r2SCAN+rVV10 run on C3H9N9O [P21] finished: electron mass (at 2° from a) = 2.5 m_e, electron mass (along b) = 9.7 m_e, electron mass (at 2° from the normal to the ab plane) = 17 m_e
r²SCAN run on TlH2PO3 [Pna21] finished: gap slope with pressure = -101 meV/GPa, computed gap slope with log volume = 1.27 eV, computed least direct gap slope with log volume = 0.98 eV, hydrostatic bulk modulus = 12.6 GPa
r²SCAN run on ScNi4Ga8 [I4/mmm] finished: mean Bader charge (Sc) = 1.53 e, mean Bader charge (Ni) = -0.44 e, mean Bader charge (Ga) = 0.03 e
r²SCAN run on Ti6Mn5Rh [Immm] finished: electrons per atom (filled shells, Ti 3d) = 2.9, band centre from the Fermi level (filled shells, Ti 3d) = -1.87 eV, electrons per atom (filled shells, Mn 3d) = 5.9, band centre from the Fermi level (filled shells, Mn 3d) = -1.80 eV, electrons per atom (filled shells, Rh 4d) = 8.3, band centre from the Fermi level (filled shells, Rh 4d) = -3.51 eV
r²SCAN run on Ca3Rh2Si4 [C2/m] finished: colour CIELAB (L*) = 73, colour CIELAB (a*) = 1, colour CIELAB (b*) = 3, colour CIELAB (C*) = 3
r²SCAN run on PdGaAl4 [I41/amd] finished: computed band gap = 0.00 eV
r²SCAN run on MgPdPt2 [P4/mmm] finished: mean Bader basin volume (Mg) = 5.0 Å³, mean Bader basin volume (Pd) = 16.5 Å³, mean Bader basin volume (Pt) = 19.6 Å³
r²SCAN run on In3Ga2Sn3 [Immm] finished: width of hyperbolic range = 0.00 eV, mean interband ε2 from 800 to 2500 nm = 74